| compound | symmetry | case | method | remark | result |
|---|---|---|---|---|---|
| α-cristobalite SiO2(101) surface with 4.9 single silanol groups per nm² | - | band of the C-C stretch of CH2 bonded to C and Si (mixed with the rock of CH3 bonded to C; C-C stretch of CH3 bonded to C; the lower in wavenumber of 2 such; one mode per cell) at the reacting site after the step O-H* + Si(nPr)(OMe)3 → O-Si(nPr)(OMe)2* + MeOH, cell area 1.6 nm² | PBEsol | not checked against measurements; the product may have lower forms | out-of-plane IR intensity per cell 0.0 km/mol |
| gas-phase ion-pair formation e⁻ + AlMe2(OH) → AlMe2⁺ + OH⁻ + e⁻ | - | - | PBE0-D3(BJ)//ωB97X-D3(BJ) | not checked against measurements | thermochemical threshold Eth(0 K) 9.99 eV |
| YPt2In | P6_3/mmc, #194 | geometry optimized at the r²SCAN level | r²SCAN + Boltzmann transport with a constant relaxation time | this method missed its lab check on Hall coefficients for a constant mean free path; the mean Hall coefficient's sign depends on the scattering that is assumed | ordinary low-field Hall coefficient RH for B ∥ a at 295 K (negative for electrons) -0.374 ×10⁻¹⁰ m³/C; ordinary weak-field Hall coefficient at 295 K with the field along the c axis (negative for electron-like carriers) 1.95 ×10⁻¹⁰ m³/C; ordinary RH at 295 K (low-field limit, directional average, negative if electron-like) 0.400 ×10⁻¹⁰ m³/C |
| clean (110) surface of molybdenum | - | one impact of a neutral 35 eV Ar atom, incident along the normal, on a line that passes 0.87 Å from Mo at the top and 0.84 Å from Mo 2.1 Å below the top, slab at 0 K | r²SCAN molecular dynamics | one trajectory, not a mean | total kinetic energy of the atoms remaining at the end of the 197 fs trajectory 7.88 eV; potential energy change at the end of the simulation (197 fs) 10.44 eV; accumulated damping loss E_damp to the surrounding solid at the last time step (t = 197 fs) 6.49 eV |
| ferroelectric Pca2_1 Hf0.5Zr0.5O2(001) film sandwiched between W(110) electrodes under short-circuit conditions | - | 8 cation planes thick, ordered alloy, bcc W strained to fit the film, abrupt single-domain model, polarization counted from cubic fluorite, with 1/2 O added for each outermost cation at its top interface, polarized toward the top interface, planes counted from the interface that the polarization points away from | r²SCAN+rVV10 | not checked against measurements | local density of states at the Fermi energy in cation plane 7 0.0046 per eV per cation; local density of states at the Fermi energy in cation plane 8 0.090 per eV per cation |
| substitutional N on the O site in amorphous In-Ga-O (In:Ga = 2:1) | - | EF = E_CBM, μ referenced to ½N2 and ½O2 | HISS | a learned potential made the glass; not checked against measurements, and a related check on crystals missed; a single hole may be bound too weakly | standard deviation of the site-dependent formation energy for the charge state q = 0 0.19 eV |
| bare CoSi2(111), ending in a Si-Co-Si trilayer | - | O atom (in OH; bonded to H, and to Si of the surface) of reacted EtCOOH (split into C3H5O (on Co and Si) and OH (on Si)), coverage 0.91 per nm² | r²SCAN ΔSCF on r²SCAN+rVV10 geometries | not checked against measurements; other products may be lower | core-level O 1s binding-energy shift (relative to O bonded to H and C in gaseous EtCOOH, after adding the adsorbate-free surface's work function) -3.51 eV; initial-state part of the O 1s shift (relative to O bonded to H and C in gaseous EtCOOH, after adding the adsorbate-free surface's work function) -0.30 eV; final-state (screening) part of the O 1s shift (relative to O bonded to H and C in gaseous EtCOOH, after adding the adsorbate-free surface's work function) -3.21 eV |
| gaseous MoCl4(NEt2)⁺ | - | cation of: tetrachloro(diethylamido)molybdenum | ωB97M-V//ωB97X-D3(BJ) | the ion is at best metastable | ground state multiplicity M 1 |
| DB_Ge (Ge2O back-bond configuration) with added F near the GeO2/Ge(001) interface | - | 0.8 angstroms inside the germanium from interface 1 | HSE06 | one site in one model; shallow levels aren't counted; a lower structure may be missing | equilibrium charge state for any Fermi level position in the Ge gap 0.00 e |
| clean ruthenium (0001) surface | - | reaction Hf(NEtMe)4 → Hf(NEtMe)3* + NEtMe* (Hf(NEtMe)4 = tetrakis(ethylmethylamido)hafnium) at a full inhibitor layer of butanal (bound by butanal → C4H7O* + ½ H2; 3.8 per nm²), A = 1.57 nm², P = 10 Pa | transition-state theory on r²SCAN+rVV10 | not checked against measurements; from a constrained structure, not a true saddle; the inhibitors move aside, over an unknown barrier; with estimated vibrations | log10 A (s⁻¹), reaction from the adsorbed state, 250 °C 9.7; log k (base 10, k in s⁻¹) for the surface reaction from the adsorbed state at 250 °C -12.5 |
| the reaction cyclo[CH(SiH2)CHCHCHCH]* → cyclo[CH(SiH)CHCHCHCH]* + H* on Ni/Si-terminated NiSi(111) | - | - | harmonic transition-state theory on r²SCAN+rVV10//rev-vdW-DF2 | the same calculation in rev-vdW-DF2 missed its lab check on barriers; the surface itself rearranges; a lower path, on which other bonds change too, may exist | lg(k_fwd/s⁻¹) at 200 °C 10.2; lg(k_fwd/s⁻¹) at 300 °C 10.7; lg(k_fwd/s⁻¹) at 400 °C 11.0; log10 of the reverse rate constant in s⁻¹ at 300 °C, per site at unit coverages 7.4 |
| amorphous InGaZnO4 of low density (5.53 g/cm³) | - | O atom (bonded to 2 In and 1 Ga; 2.77 Å from the defect) at an O vacancy (charge +2; the missing O was bonded to 1 In and 2 Ga; nearest metals In at 2.1 Å, Ga at 2.6 Å, Ga at 2.6 Å, In at 3.3 Å and Zn at 3.4 Å) | LAK on r²SCAN geometries | such values missed their lab check; a learned potential made the glass | nuclear quadrupole coupling constant C_Q of ¹⁷O 5.30 MHz |
| WSe2/MoSe2/WSe2 trilayer with AbA BaB AbA stacking | - | registry given bottom first, anions in caps, strained to a shared lattice constant a | r²SCAN+rVV10 | not checked against measurements | absolute Γ-point VBM position (referenced to the vacuum above) -5.203 eV; VBM weight on layer 1 from the bottom 24 %; VBM weight on layer 2 from the bottom 52 %; VBM weight on layer 3 from the bottom 24 %; vacuum-aligned CBM at K (top-side vacuum reference) -3.971 eV; layer 1 character of the conduction-band minimum (bottom layer = 1) 0.00 % |
| OH-terminated m-HfO2(-111) (terminal OH: 2.3 nm⁻², bridging OH: 2.3 nm⁻²) | - | C atom (bonded to 3 H and S) of intact adsorbed MeSH, at a coverage of 0.76/nm² | HSE06 ΔSCF on r²SCAN+rVV10 geometries | its lab check passed, but had no case like this | BE(C 1s) relative to E_vac of the surface prior to adsorption (single-line experimental calibration) 290.51 eV |
| gas-phase reaction LaCl2(OH) → LaCl2 + OH | - | - | ωB97M-V//PBE0-D3(BJ) | not checked against measurements | bond dissociation enthalpy at 298 K 548.2 kJ mol⁻¹; Gibbs free energy of reaction at 298 K and 1 bar 508 kJ mol⁻¹; Gibbs free energy of reaction at 500 K and 1 bar 480 kJ mol⁻¹; Gibbs free energy of reaction at 700 K and 1 bar 452 kJ mol⁻¹ |
| hydrogenated amorphous silicon carbide (SiC:H) with 42% H (modelled as Si40C44H60) | - | reaction Si-Si + H2O → Si-OH + H-Si of one molecule with one Si-Si bond, at one 2.41 Å bond picked as typical, with the attacked Si bonded to 3 C and 1 Si, and the leaving Si to 3 C and 1 Si at angles of 100°, 104° and 118° to the bond | r²SCAN on r²SCAN+rVV10 geometries | barely checked against measurements; the glass is a bond-switching model; probably about 0.2 eV too low, to judge by coupled cluster on molecules; the highest of 2 saddles | TS energy (relative to the isolated molecule and bare glass) 2.79 eV; reaction barrier measured from the molecule's most stable state beside the bond 2.62 eV |